Calculated properties

Formula, Space group, Functional, Remark, Mixing energy relative to Ba3SnO and Ba3GeO in the Pm-3m structure [meV/atom]
Ba6SnGeO2, Fm-3m, WC, doubtful: it includes the strain energy of another functional's geometry, 2.408